Computed values

1. LaOCl on GaTe: r2SCAN+rVV10 interlayer binding energy per unit area 10.6 meV Å⁻², vertical distance between the layers 3.56 Å, interfacial dipole shift -0.0591 eV